First-principles data

| compound | symmetry | system | method | remark | result |
|---|---|---|---|---|---|
| TiZrSn2O6 | P4mm, #99 | at 2 GPa | HSE06 | doubtful: the step to a band edge, which was taken from another method's bands, may not hold here | theoretical E_gap 2.78 eV |
| BiAlCo2 | P21, #4 | uniaxial [010] strain of -1% | PBE | doubtful | DOS within ~0.2 eV of E_F 0.585 states/eV per atom |
| Ag3As | Pmm2, #25 | biaxially strained by +2% in the (001) plane | optB86b-vdW | - | theoretical E_gap 0.00 eV |
| Ru2NbTa | P4/mmm, #123 | biaxially strained by +3% in the (100) plane | PBEsol | doubtful | mean magnitude of the group velocity on the Fermi surface 3.707 10⁵ m/s; E_strained − E_unstrained 36.54 meV/atom |